[MACE-MPA-0 (machine-learned potential)] gallium selenide (GaSe) (I4/mcm), -2.4% [110] uniaxial strain: elastic strain energy = 2.241 meV atom⁻¹, uniaxial stress (+ tensile, − compressive) = -1.267 GPa
[GGA-PBEsol] AgSbOTe (P3m1): E_f = -0.15 eV per atom
[SCAN] SrPbZrTiO6 (Pmm2), +3% uniaxial deformation along [001], cell otherwise fixed: computed minimum direct band gap = 3.257 eV
[GGA-PBEsol] manganese (Mn) (Fm-3m): K0 = 311 GPa; vs measured: Mn (cubic, I-43m): bulk modulus 125 GPa (293 K, adiabatic)